Computed values

Task: estimate the r²SCAN+rVV10 result for SrZrAs$_2$O$_8$ [C2/m, No. 12].
Answer: cell volume per atom 14.6 Å3/atom